Crystal; Space group; System; Theory; Remark; Result
ZnGa2SiN4; I-42m, No. 121; -; r2SCAN+rVV10; -; formation energy -0.86 eV atom⁻¹
Al2Rh4O9; P-3c1, No. 165; -; HSE; -; formation energy -1.60 eV atom⁻¹
ScHfB4(014) surface; Pmma, No. 51; -; r²SCAN; -; γ_surf 2.84 J m⁻²
SrFeO4; I41/a, No. 88; -; r²SCAN; -; cell volume per atom 13.7 Å^3/atom
CuPt3O6; C2/m, No. 12; -; r2SCAN+U; -; cell volume per atom 11.2 Å^3/atom
MoTc2Si; P42/mmc, No. 131; -; r²SCAN; -; calculated energy gap 0.00 eV
Si3C2; R3m; -; r2SCAN+rVV10, from the optical spectrum; -; intraband plasma energy ħω_p 4.25 eV
double perovskite Sr2AlTaO6(110) surface; -; -; r²SCAN; -; γ_surf 1.65 J m⁻²
CoV2Se4; C2/m, No. 12; -; r²SCAN; -; "cutoff MFP giving half of the total lattice thermal conductivity at room temperature by the BTE with the r2SCAN meta-GGA 16.0 nm; 4ph scattering rate Γ_4ph normalised by the total rate for heat-carrying modes at room temperature (BTE with r2SCAN force constants) 9.8 %"
GaO; Pnnm; (110) surface; r²SCAN; -; ionization potential 7.20 eV
CuNbO3F; P-1; -; Boltzmann equation in r2SCAN+U; without scattering by spins; "κ_lat anisotropy ratio (max/min) at room temperature from BTE calculations using r2SCAN with a Hubbard U correction 2.41; κ_lat along the lowest-conductivity axis (T = 300 K, BTE, r²SCAN+U) 3.49 W/m·K; Tr(κph)/3 at room temperature from the phonon Boltzmann equation at the r2SCAN+U level 6.61 W/m·K; orientationally averaged lattice contribution to the thermal conductivity for a crystallite size of 20 nm at room temperature (DFT+U, r2SCAN functional) 3.3 W/m·K"
LaNiSb; F-43m; -; r²SCAN; -; bulk elastic modulus 84 GPa